At the r2SCAN shifted to the HSE06 gap level, CsBiZnF6 (P-31c) shows a refractive index n (λ → ∞) of 1.52, an optical permittivity ε_opt of 2.32, an optical constant n at 589 nm of 1.54, a Δn(λ → ∞) of 0.031, an optical anisotropy Δn (589 nm) of 0.033 and an Abbe number Vd of 44.
At the r2SCAN+U+rVV10 shifted to the HSE06 gap level, Rb2HgFeBr6 (C2/m) shows a refractive index n (λ → ∞) of 2.03, an optical permittivity ε_opt of 4.13, an optical constant n at 589 nm of 2.19, a Δn(λ → ∞) of 0.117, an optical anisotropy Δn (589 nm) of 0.187 and an absorption threshold for vertical transitions at α = 1 μm⁻¹ of 2.56 eV.
At the r2SCAN+rVV10 shifted to the HSE06 gap level, GaH2P3O10·2H2O (P2/c) shows a refractive index n (λ → ∞) of 1.55, an optical permittivity ε_opt of 2.40, an optical constant n at 589 nm of 1.56, a Δn(λ → ∞) of 0.035, an optical anisotropy Δn (589 nm) of 0.036 and an Abbe number Vd of 87.
Measurements on ZnS (wurtzite, P63mc) find a size of the birefringence of 0.02. Measurements on ZnS (zincblende, F-43m) find a refractive index of 2.3 and an electronic permittivity of 5. According to r2SCAN shifted to the HSE06 gap, ZnS (P3m1) has a refractive index n (λ → ∞) of 2.28, an optical permittivity ε_opt of 5.21, an optical constant n at 589 nm of 2.37, a Δn(λ → ∞) of 0.006, an optical anisotropy Δn (589 nm) of 0.007 and an Abbe number Vd of 20.
According to r2SCAN+rVV10 shifted to the HSE06 gap, C8H22N2O7 (P21) has a refractive index n (λ → ∞) of 1.56, an optical permittivity ε_opt of 2.42, an optical constant n at 589 nm of 1.57, a Δn(λ → ∞) of 0.063, an optical anisotropy Δn (589 nm) of 0.068 and an Abbe number Vd of 63.
According to r2SCAN shifted to the HSE06 gap, AgSb5O13 (Cmcm) has a refractive index n (λ → ∞) of 1.94, an optical permittivity ε_opt of 3.78, an optical constant n at 589 nm of 2.00, a Δn(λ → ∞) of 0.059, an optical anisotropy Δn (589 nm) of 0.067 and an absorption threshold for vertical transitions at α = 1 μm⁻¹ of 2.82 eV.
According to r2SCAN shifted to the HSE06 gap, BaAg2F8 (I-4) has a refractive index n (λ → ∞) of 1.72, an optical permittivity ε_opt of 2.97, an optical constant n at 589 nm of 1.77, a Δn(λ → ∞) of 0.230, an optical anisotropy Δn (589 nm) of 0.261 and an Abbe number Vd of 21.
At the r2SCAN+rVV10 shifted to the HSE06 gap level, Na2YNpSe4 (P2/m) shows a refractive index n (λ → ∞) of 2.45, an optical permittivity ε_opt of 6.00, an optical constant n at 589 nm of 2.61, a Δn(λ → ∞) of 0.339, an optical anisotropy Δn (589 nm) of 0.523 and an absorption threshold for vertical transitions at α = 1 μm⁻¹ of 1.62 eV.
At the r2SCAN+rVV10 shifted to the HSE06 gap level, Na4SrGe2Se6 (C2) shows a refractive index n (λ → ∞) of 2.26, an optical permittivity ε_opt of 5.12, an optical constant n at 589 nm of 2.40, a Δn(λ → ∞) of 0.122, an optical anisotropy Δn (589 nm) of 0.119 and an Abbe number Vd of 11.
At the r2SCAN+U+rVV10 shifted to the HSE06 gap level, Cs2RbTiBr6 (Pmmn) shows a refractive index n (λ → ∞) of 1.74, an optical permittivity ε_opt of 3.03, an optical constant n at 589 nm of 1.78, a Δn(λ → ∞) of 0.021, an optical anisotropy Δn (589 nm) of 0.026 and an absorption threshold for vertical transitions at α = 1 μm⁻¹ of 2.86 eV.
At the r2SCAN shifted to the HSE06 gap level, Al5As2PSe3 (Pmm2) shows a refractive index n (λ → ∞) of 2.55, an optical permittivity ε_opt of 6.51, an optical constant n at 589 nm of 2.71, a Δn(λ → ∞) of 0.023, an optical anisotropy Δn (589 nm) of 0.026 and an absorption threshold for vertical transitions at α = 1 μm⁻¹ of 3.41 eV.
At the r2SCAN+rVV10 shifted to the HSE06 gap level, SrHoAgTe3 (P2_1/m) shows a refractive index n (λ → ∞) of 2.80, an optical permittivity ε_opt of 7.85, an optical constant n at 589 nm of 3.18, a Δn(λ → ∞) of 0.054, an optical anisotropy Δn (589 nm) of 0.092 and an absorption threshold for vertical transitions at α = 1 μm⁻¹ of 1.78 eV.
Experiment gives SiC (phase not stated) an electronic permittivity of 6.7 (approximate). Experiment gives SiC (α (4H or 6H)) a size of the birefringence of 0.043 (single crystal, at 589 nm). Experiment gives SiC (α, 6H, P63mc) a refractive index of 2.67. According to r2SCAN shifted to the HSE06 gap, 27H-carborundum (P3m1) has a refractive index n (λ → ∞) of 2.50, an optical permittivity ε_opt of 6.25, an optical constant n at 589 nm of 2.57, a Δn(λ → ∞) of 0.036, an optical anisotropy Δn (589 nm) of 0.043 and an Abbe number Vd of 31.
At the r2SCAN shifted to the HSE06 gap level, Li4YTaO6 (C2) shows a refractive index n (λ → ∞) of 1.88, an optical permittivity ε_opt of 3.52, an optical constant n at 589 nm of 1.91, a Δn(λ → ∞) of 0.064, an optical anisotropy Δn (589 nm) of 0.068 and an Abbe number Vd of 42.
At the r2SCAN shifted to the HSE06 gap + spin-orbit coupling level, Cs2CdI3Cl (Immm) shows a refractive index n (λ → ∞) of 1.89, an optical permittivity ε_opt of 3.57, an optical constant n at 589 nm of 1.97, a Δn(λ → ∞) of 0.085, an optical anisotropy Δn (589 nm) of 0.119 and an Abbe number Vd of 14.
At the r2SCAN+rVV10 shifted to the HSE06 gap level, Na3PuBr6 (R3) shows a refractive index n (λ → ∞) of 1.68, an optical permittivity ε_opt of 2.84, an optical constant n at 589 nm of 1.71, a Δn(λ → ∞) of 0.004, an optical anisotropy Δn (589 nm) of 0.005 and an Abbe number Vd of 43.
According to r2SCAN shifted to the HSE06 gap, PtSnO4 (P2/m) has a refractive index n (λ → ∞) of 2.38, an optical permittivity ε_opt of 5.68, an optical constant n at 589 nm of 2.42, a Δn(λ → ∞) of 0.270, an optical anisotropy Δn (589 nm) of 0.308 and an absorption threshold for vertical transitions at α = 1 μm⁻¹ of 1.55 eV.
At the r2SCAN shifted to the HSE06 gap level, Sn2B2O5 (P1) shows a refractive index n (λ → ∞) of 2.06, an optical permittivity ε_opt of 4.25, an optical constant n at 589 nm of 2.14, a Δn(λ → ∞) of 0.021, an optical anisotropy Δn (589 nm) of 0.026 and an Abbe number Vd of 17.
At the r2SCAN+rVV10 shifted to the HSE06 gap level, Tl3ErBr6 (C2) shows a refractive index n (λ → ∞) of 1.99, an optical permittivity ε_opt of 3.97, an optical constant n at 589 nm of 2.07, a Δn(λ → ∞) of 0.079, an optical anisotropy Δn (589 nm) of 0.092 and an Abbe number Vd of 19.
At the r2SCAN shifted to the HSE06 gap level, BaGeRuO6 (P312) shows a refractive index n (λ → ∞) of 2.30, an optical permittivity ε_opt of 5.29, an optical constant n at 589 nm of 2.50, a Δn(λ → ∞) of 0.257, an optical anisotropy Δn (589 nm) of 0.364 and an absorption threshold for vertical transitions at α = 1 μm⁻¹ of 1.72 eV.
At the r2SCAN shifted to the HSE06 gap level, EuYbH2Br2 (P4mm) shows a refractive index n (λ → ∞) of 2.06, an optical permittivity ε_opt of 4.26, an optical constant n at 589 nm of 2.18, a Δn(λ → ∞) of 0.053, an optical anisotropy Δn (589 nm) of 0.071 and an absorption threshold for vertical transitions at α = 1 μm⁻¹ of 2.62 eV.
At the r2SCAN+U shifted to the HSE06 gap level, KMn(HSO4)(SO4)·2H2O (P1) shows a refractive index n (λ → ∞) of 1.54, an optical permittivity ε_opt of 2.38, an optical constant n at 589 nm of 1.55, a Δn(λ → ∞) of 0.027, an optical anisotropy Δn (589 nm) of 0.027 and an Abbe number Vd of 79.
In the lab, InF3 (R-3c) shows a refractive index of 1.453 (at 589 nm). At the r2SCAN shifted to the HSE06 gap level, InF3 (indium trifluoride) (Im-3) shows a refractive index n (λ → ∞) of 1.43, an optical permittivity ε_opt of 2.06, an optical constant n at 589 nm of 1.44, an Abbe number Vd of 72, an absorption threshold for vertical transitions at α = 1 μm⁻¹ of 6.83 eV and a calculated blueshift of the absorption onset from the bandgap of 0.45 eV.
According to r2SCAN shifted to the HSE06 gap, ZnCr2Se2S2 (F-43m) has a refractive index n (λ → ∞) of 2.89, an optical permittivity ε_opt of 8.38, an optical constant n at 589 nm of 3.37, an absorption threshold for vertical transitions at α = 1 μm⁻¹ of 2.15 eV, a calculated blueshift of the absorption onset from the bandgap of 0.22 eV and an absorption threshold for vertical transitions at α = 10 μm⁻¹ of 2.65 eV.